| crystal | symmetry | case | functional | remark | result | measured |
|---|---|---|---|---|---|---|
| alpha-lanthanum dicarbide (1 1 0) | - | 5.5 Å thick film | PBE | - | work function Φ 2.1 eV | - |
| Ga$_2$Rh$_5$As | Pbam | neutral vacant rhodium site (next to 2 As, 4 Ga and 8 Rh), 32 atoms per supercell, pure elements as reference | PBE | doubtful: it includes the strain energy of another functional's geometry | formation energy 0.8 eV | - |
| graphite (carbon) | P6$_3$/mmc | isolated sheet, 2 layers thick | rev-vdW-DF2 | doubtful | energy of cleavage 0.4 J m-2 | - |
| Rh$_2$BaAsP | I4mm | - | PBEsol | - | E$_f$ -0.9 eV/atom | - |
| Sn$_2$SSe$_3$ | Cm | isolated sheet, 3 layers thick | r2SCAN+D3(BJ) | - | hole effective mass (harmonic mean over directions) 0.391 m₀ | - |
| W$_2$S$_3$Se | Cm | isolated sheet, 1-layer | rev-vdW-DF2 | - | E$_f$ -0.8 eV/atom | - |
| wurtzite aluminum nitride (10$\bar{1}$0) | - | 8.1 Å thick film | PBE0@PBE | - | computed E$_g$ 4.5 eV | bulk AlN (hexagonal, P63mc): band gap 6.28 eV (0 K) |
| CdAg$_3$ (0001) | P6$_3$/mmc | 4.8 Å thick film | WC | - | density of electronic states g(E) within roughly 0.2 eV on either side of the Fermi level 0.355 states/eV per atom | - |
| CoIr | - | (001) surface slab, film thickness ~9 Å, {311}-oriented with respect to the parent cubic axes | PBEsol | doubtful | magnetic moment per atom 0.7 μB per atom | - |
| zirconium monosulfide (ZrS) | P4/nmm | (0 0 1) face, 16.1 Å thick film | LDA | - | mean NN distance 2.553 Å; geometric slab thickness excluding atomic radii 13.87 Å; shortest interatomic distance d$_{min}$ 2.511 Å | - |
| Zn$_3$HgS$_4$ (11$\bar{2}$0) | P3m1 | 5.8 Å thick film | PBE+D3(BJ) | - | ionization energy 6.1 eV | - |
| Fe$_2$LaAsN (1 0 0) | Cmcm | 3.8 Å thick film | PBEsol | doubtful | density of electronic states g(E) within roughly 0.2 eV on either side of the Fermi level 0.769 states/eV per atom | - |